Simulation summary

SiO2/Si(110), Si atom (bonded to 4 O at 1.57 to 1.74 Å; 2.4 Å from the defect's centre; 2.1 Å into the amorphous SiO2 from the interface) at interstitial H (charge +1; 3.0 Å into the amorphous SiO2 from the interface) in a stack
functional: HSE06 ΔSCF
remark: atoms' shifts narrowly missed their lab check; one small model of the interface; the frozen core made Si's shifts 12% too large in test molecules
E_B(Si 2p, with defect) − E_B(Si 2p, same atom without defect): 1.53 eV

diamond cubic Si in Fd-3m, Sn on Si's site next to a vacancy of Si, charge -2, atom: Si with 3 Si at 2.35 to 2.39 Å and 1 Sn at 2.81 Å, 2.3 Å from the defect
functional: PBEsol ΔSCF on r²SCAN geometries
remark: such values missed their lab check; one k-point can split like atoms by about 0.3 eV; the frozen core may make Si's shifts 10 to 20% too large
Si 2p core-electron binding energy shift (ΔCEBE) relative to the pristine lattice: -0.99 eV

SiO2 (nitrided) on SiC (4H polytype, polar planes), Si atom (bonded to 4 C at 1.88 to 1.94 Å; 2.1 Å from the defect's centre; 3.1 Å into the 4H-SiC from the interface at the Si face (0001) of 4H-SiC) at interstitial H (charge +1; 4.5 Å into the 4H-SiC from the interface at the Si face (0001) of 4H-SiC) in a stack
functional: PBEsol ΔSCF on HSE06 geometries
remark: atoms' shifts narrowly missed their lab check; one small model of the interface; the frozen core made Si's shifts 12% too large in test molecules
E_B(Si 2p, with defect) − E_B(Si 2p, same atom without defect): 0.58 eV
Si 2p chemical shift due to initial-state effects, relative to the same atom in the defect-free system: 0.61 eV
final-state relaxation contribution to the Si 2p BE shift vs. the same atom with no defect: -0.03 eV